Calculated properties

rhombohedral AlGeTe3 (R-3), temperature: 300 by r2SCAN+rVV10 -> κ_lat along the highest-conductivity axis (T = 300 K, r²SCAN) 5.17 W m⁻¹ K⁻¹, directionally averaged lattice thermal conductivity κl at 300 K for a monoisotopic composition (Peierls–Boltzmann equation, r2SCAN) 3.91 W m⁻¹ K⁻¹, fractional four-phonon contribution to the inverse lifetime of heat-carrying phonons at 300 K from Boltzmann transport theory at the r2SCAN level 5.3 %, thermal-conductivity-weighted median phonon mean free path at 300 K from r2SCAN BTE calculations 46.1 nm, κph,a (300 K, r2SCAN BTE) 5.17 W m⁻¹ K⁻¹, κph(300 K) parallel to b from the Peierls–Boltzmann equation at the r²SCAN level 5.17 W m⁻¹ K⁻¹
orthorhombic Ca2SnO4 (Pbam) by DFT (r2SCAN) -> κ_lat along the highest-conductivity axis (T = 300 K, r²SCAN) 16.92 W m⁻¹ K⁻¹
thorite (ThSiO4) by DFT (r2SCAN) -> κ_lat along the highest-conductivity axis (T = 300 K, r²SCAN) 17.77 W m⁻¹ K⁻¹
tetragonal Sr2AlO3F (P4/nmm) by DFT (r2SCAN) -> κ_lat along the highest-conductivity axis (T = 300 K, r²SCAN) 8.55 W m⁻¹ K⁻¹
triclinic CaZrGeO5 (P-1) by DFT (r2SCAN) -> κ_lat along the highest-conductivity axis (T = 300 K, r²SCAN) 3.13 W m⁻¹ K⁻¹
tetragonal LaVO4 by DFT (r2SCAN) -> κ_lat along the highest-conductivity axis (T = 300 K, r²SCAN) 9.96 W m⁻¹ K⁻¹
rhombohedral Sr7Sn(BO3)6 (R-3) by DFT (r2SCAN) -> κ_lat along the highest-conductivity axis (T = 300 K, r²SCAN) 1.29 W m⁻¹ K⁻¹
hexagonal BaZrSi3O9 (P-6c2) by DFT (r2SCAN) -> κ_lat along the highest-conductivity axis (T = 300 K, r²SCAN) 3.42 W m⁻¹ K⁻¹